First-principles data

We ran r2SCAN + SOC on CsBe2Cl5 (C2) and found that its spin splitting of the valence band is 22 meV, its spin-splitting coefficient αVB is 0.18 eV Å and its conduction-band spin splitting is 0.00 meV.
When Cs2Au2ThSe4 (C2/m) is calculated with r2SCAN + SOC, the spin splitting of the valence band is 0.00 meV, the spin-splitting coefficient αVB is 0.00 eV Å, the conduction-band spin splitting is 0.00 meV and the spin-splitting parameter α of the conduction band is 0.00 eV Å.
When AuAsS (Pca2_1) is calculated with r2SCAN + SOC, the spin splitting of the valence band is 15 meV and the conduction-band spin splitting is 49 meV.
When cryolite (Na3AlF6) is calculated with r2SCAN + SOC, the spin splitting of the valence band is 0.00 meV, the spin-splitting coefficient αVB is 0.00 eV Å, the conduction-band spin splitting is 0.00 meV and the spin-splitting parameter α of the conduction band is 0.00 eV Å.
We ran r2SCAN + SOC on Cs3Ag3Ta2S8 (C2) and found that its spin splitting of the valence band is 0.00 meV, its spin-splitting coefficient αVB is 0.06 eV Å, its conduction-band spin splitting is 5 meV and its spin-splitting parameter α of the conduction band is 0.12 eV Å.
We ran r2SCAN + SOC on BaPd2S3 (P41212) and found that its spin splitting of the valence band is 0.00 meV and its conduction-band spin splitting is 2 meV.
We ran r2SCAN + SOC on RbTl2PaF8 (I-4m2) and found that its spin splitting of the valence band is 5 meV and its conduction-band spin splitting is 0.00 meV.
When ordered Rb0.8Na0.2I (R-3m) is calculated with r2SCAN + SOC, the spin splitting of the valence band is 0.00 meV, the spin-splitting coefficient αVB is 0.00 eV Å, the conduction-band spin splitting is 0.00 meV and the spin-splitting parameter α of the conduction band is 0.00 eV Å.
We ran r2SCAN + SOC on AgTaO3 (Pnma) and found that its spin splitting of the valence band is 0.00 meV, its spin-splitting coefficient αVB is 0.00 eV Å, its conduction-band spin splitting is 0.00 meV and its spin-splitting parameter α of the conduction band is 0.00 eV Å.
We ran r2SCAN + SOC on C16H20N10O8Zn (P-1) and found that its spin splitting of the valence band is 0.00 meV, its spin-splitting coefficient αVB is 0.00 eV Å, its conduction-band spin splitting is 0.00 meV and its spin-splitting parameter α of the conduction band is 0.00 eV Å.
When C11H12Br2N2Pd (P-1) is calculated with r2SCAN + SOC, the spin splitting of the valence band is 0.00 meV, the spin-splitting coefficient αVB is 0.00 eV Å, the conduction-band spin splitting is 0.00 meV and the spin-splitting parameter α of the conduction band is 0.00 eV Å.
We ran r2SCAN + SOC on KCuPdO2 (Imma) and found that its spin splitting of the valence band is 0.00 meV, its spin-splitting coefficient αVB is 0.00 eV Å, its conduction-band spin splitting is 0.00 meV and its spin-splitting parameter α of the conduction band is 0.00 eV Å.
When RbMgBi (P4/nmm) is calculated with r2SCAN + SOC, the spin splitting of the valence band is 0.00 meV, the spin-splitting coefficient αVB is 0.00 eV Å, the conduction-band spin splitting is 0.00 meV and the spin-splitting parameter α of the conduction band is 0.00 eV Å.
When C6H4KNO3 (P21/c) is calculated with r2SCAN + SOC, the spin splitting of the valence band is 0.00 meV, the spin-splitting coefficient αVB is 0.00 eV Å, the conduction-band spin splitting is 0.00 meV and the spin-splitting parameter α of the conduction band is 0.00 eV Å.
When C16H22La2O14P4 (P-1) is calculated with r2SCAN + SOC, the spin splitting of the valence band is 0.00 meV, the spin-splitting coefficient αVB is 0.00 eV Å, the conduction-band spin splitting is 0.00 meV and the spin-splitting parameter α of the conduction band is 0.00 eV Å.
We ran r2SCAN + SOC on Fr4BeBi2 (R-3m) and found that its spin splitting of the valence band is 0.00 meV, its spin-splitting coefficient αVB is 0.00 eV Å, its conduction-band spin splitting is 0.00 meV and its spin-splitting parameter α of the conduction band is 0.00 eV Å.
We ran r2SCAN + SOC on C20H14ClNO4 (P-1) and found that its spin splitting of the valence band is 0.00 meV, its spin-splitting coefficient αVB is 0.00 eV Å, its conduction-band spin splitting is 0.00 meV and its spin-splitting parameter α of the conduction band is 0.00 eV Å.
When Ba2ScGaTe5 (Cmc21) is calculated with r2SCAN + SOC, the spin splitting of the valence band is 2 meV, the spin-splitting coefficient αVB is 0.17 eV Å, the conduction-band spin splitting is 14 meV and the spin-splitting parameter α of the conduction band is 0.65 eV Å.
When Pd(O2)F2 (P-1) is calculated with r2SCAN + SOC, the spin splitting of the valence band is 0.00 meV, the spin-splitting coefficient αVB is 0.00 eV Å, the conduction-band spin splitting is 0.00 meV and the spin-splitting parameter α of the conduction band is 0.00 eV Å.
We ran r2SCAN + SOC on NH4Al(BH4)4 (Fddd) and found that its spin splitting of the valence band is 0.00 meV, its spin-splitting coefficient αVB is 0.00 eV Å, its conduction-band spin splitting is 0.00 meV and its spin-splitting parameter α of the conduction band is 0.00 eV Å.
We ran r2SCAN + SOC on RbKSiSe3 (C2/m) and found that its spin splitting of the valence band is 0.00 meV, its spin-splitting coefficient αVB is 0.00 eV Å, its conduction-band spin splitting is 0.00 meV and its spin-splitting parameter α of the conduction band is 0.00 eV Å.
When HgInSCl (R3m) is calculated with r2SCAN + SOC, the spin splitting of the valence band is 5 meV, the conduction-band spin splitting is 7 meV and the spin-splitting parameter α of the conduction band is 0.19 eV Å.
We ran r2SCAN + SOC on HgPdTeO6 (P-31c) and found that its spin splitting of the valence band is 0.00 meV, its spin-splitting coefficient αVB is 0.00 eV Å, its conduction-band spin splitting is 0.00 meV and its spin-splitting parameter α of the conduction band is 0.00 eV Å.
We ran r2SCAN + SOC on Li2HgGa2Cl6 (P-1) and found that its spin splitting of the valence band is 0.00 meV, its spin-splitting coefficient αVB is 0.00 eV Å, its conduction-band spin splitting is 0.00 meV and its spin-splitting parameter α of the conduction band is 0.00 eV Å.
When Bi3GaSb2O11 (Pc) is calculated with r2SCAN + SOC, the spin splitting of the valence band is 0.00 meV, the conduction-band spin splitting is 47 meV and the spin-splitting parameter α of the conduction band is 0.27 eV Å.
When RbKCeBr6 (P-31c) is calculated with r2SCAN + SOC, the spin splitting of the valence band is 0.00 meV, the spin-splitting coefficient αVB is 0.00 eV Å, the conduction-band spin splitting is 0.00 meV and the spin-splitting parameter α of the conduction band is 0.00 eV Å.
We ran r2SCAN + SOC on Rb2NaSbCl6 (Fm-3m) and found that its spin splitting of the valence band is 0.00 meV, its spin-splitting coefficient αVB is 0.00 eV Å, its conduction-band spin splitting is 0.00 meV and its spin-splitting parameter α of the conduction band is 0.00 eV Å.
When C4H14Cl2N2 (P2_1/c) is calculated with r2SCAN + SOC, the spin splitting of the valence band is 0.00 meV, the spin-splitting coefficient αVB is 0.00 eV Å, the conduction-band spin splitting is 0.00 meV and the spin-splitting parameter α of the conduction band is 0.00 eV Å.
We ran r2SCAN + SOC on C14H19IN2 (P-1) and found that its spin splitting of the valence band is 0.00 meV, its spin-splitting coefficient αVB is 0.00 eV Å, its conduction-band spin splitting is 0.00 meV and its spin-splitting parameter α of the conduction band is 0.00 eV Å.
We ran r2SCAN + SOC on Ba2PaIrS6 (Fm-3m) and found that its spin splitting of the valence band is 0.00 meV, its spin-splitting coefficient αVB is 0.00 eV Å, its conduction-band spin splitting is 0.00 meV and its spin-splitting parameter α of the conduction band is 0.00 eV Å.
We ran r2SCAN + SOC on K2Be2O3 (P21/c) and found that its spin splitting of the valence band is 0.00 meV, its spin-splitting coefficient αVB is 0.00 eV Å, its conduction-band spin splitting is 0.00 meV and its spin-splitting parameter α of the conduction band is 0.00 eV Å.
When TlTa(PO4)2 (C2/m) is calculated with r2SCAN + SOC, the spin splitting of the valence band is 0.00 meV, the spin-splitting coefficient αVB is 0.00 eV Å, the conduction-band spin splitting is 0.00 meV and the spin-splitting parameter α of the conduction band is 0.00 eV Å.